Calculated properties

Within r2SCAN, an O vacancy with added 2 F near the interface of amorphous HfO2 on amorphous InGa3Zn2O8 (0.1 Å into the amorphous HfO2 from interface 2) (remark: one site in one model; a metastable level in HSE06; the glass itself may hold the carrier; includes a wider rearrangement of the stack; the same calculation in HSE06 missed its lab check) is found to have a thermodynamic charge-state transition energy (+1/0) measured from the valence band top of amorphous InGa$_{3}$Zn$_{2}$O$_{8}$ of 0.26 eV.